Calculated properties

Crystal & Symmetry & Theory & Remark & Lattice angle β of the conventional cell [°] \\
\hline
AgP$_3$O$_6$ & P2/m & HSE & doubtful: two programs disagree under PBEsol & 98.32 \\